Cd3Te2Se in Cmc21 was studied in TM, where its calculated bandgap energy equals 1.0 eV.
Within r²SCAN, WPdCu in #63 (remark: without LO-TO splitting) is found to have a highest Γ-point phonon frequency of 235 cm-1.